DFT results

Compound; Space group; System; Theory; Result
Mg₃MnO₄; Cmmm, No. 65; in the unit cell of Mg₃CuO₄; HSE06 hybrid DFT; magnetic moment 0.62 μ_B/atom
In2BiS4; Imma; +3% uniaxial strain along [010]; r2SCAN meta-GGA; "longest S bond length in the first coordination shell 2.835 Å; average Poisson strain -1.380 %"